- rhombohedral Co3PtCu intermetallic [R3m, rhombohedral], at 5 GPa: r2SCAN lattice constant a 2.578 Å, lattice constant c 31.04 Å, density 12.14 g/cm³, mean distance to the nearest neighbour 2.480 Å, shortest distance from Cu to its first shell of neighbours 2.514 Å, longest distance from Cu to its first shell of neighbours 2.578 Å
- orthorhombic C8H6Br2N2 [Pca21, orthorhombic]: PET-MAD-S 1.6+D3(BJ) (machine-learned potential) shear modulus (Hill average) 4.48 GPa, Young's modulus (Hill average) 11.55 GPa, Poisson's ratio (Hill average) 0.288